First-principles data

crystal & symmetry & system & method & remark & mean electron effective mass [m_e] \\
\hline
Be2Zn3S3Te2 & R3m & +1.8% shear strain between [0001] and [1-100] & DFT (PBEsol) & - & 0.20 \\
orthorhombic C$_{3}$H$_{20}$N$_{4}$Se$_{10}$ & Fmm2, no. 42 & at the lattice parameters of C$_{3}$H$_{20}$N$_{4}$S$_{10}$ & DFT-LDA & - & 0.92 \\
monoclinic ordered Zr$_{0.25}$Ti$_{0.75}$O$_{2}$ & Pm, no. 6 & -1.2% uniaxial strain parallel to [010] & r²SCAN+rVV10 & - & 4.62 \\
hexagonal tungsten telluride WTe$_{2}$ & P$\bar{6}$m2, no. 187 & -1.5% (0001) biaxial strain, out-of-plane dimension fixed & r²SCAN+rVV10 & - & 0.43 \\
hexagonal yttrium gold oxide YAuO$_{2}$ & P6$_{3}$/mmc, no. 194 & +3% [11$\bar{2}$0] uniaxial strain, lateral dimensions fixed & SCAN & - & 0.42 \\
monoclinic copper mercury scandium selenide CuHg$_{2}$ScSe$_{4}$ & Cm, no. 8 & - & r2SCAN meta-GGA & - & 0.10 \\
trigonal ordered Al$_{0.5}$Ga$_{0.5}$N & P3m1, no. 156 & +2.4% uniaxial strain parallel to [0001] & DFT (PBEsol) & - & 0.22 \\
monoclinic strontium gallium selenide Sr$_{2}$GaSe$_{4}$ & P2$_{1}$/c, no. 14 & - & DFT (PBEsol) & - & 0.59 \\
triclinic C$_{14}$H$_{14}$Cl$_{2}$HgN$_{2}$O & P$\bar{1}$, no. 2 & P = 3 GPa & TASK & doubtful & 2.80 \\
monoclinic silver zinc gallium sulfide Ag$_{2}$ZnGa$_{2}$S$_{5}$ & Cm, no. 8 & -1.5% equibiaxial strain in (001) & DFT (PBEsol) & - & 0.14 \\
orthorhombic ScGeNO$_{2}$ & Imma, no. 74 & - & HSE06 hybrid DFT & - & 0.88 \\
rhombohedral NbS$_{2}$H & R3m, no. 160 & - & HSE06+D3(BJ) & - & 0.61 \\
trigonal hafnium tin sulfide HfSnS$_{4}$ & P$\bar{3}$m1, no. 164 & - & HISS+SOC & - & 0.60 \\
trigonal ordered In$_{0.5}$Al$_{0.5}$N & P3m1, no. 156 & - & HSE06 hybrid DFT & - & 0.20 \\
orthorhombic C$_{5}$H$_{10}$CdN$_{4}$O$_{4}$S$_{2}$ & P2$_{1}$2$_{1}$2$_{1}$, no. 19 & - & r²SCAN+D3(BJ) & doubtful & 4.07 \\
HgCN2 & R-3m & - & GLLB-SC & - & 0.53 \\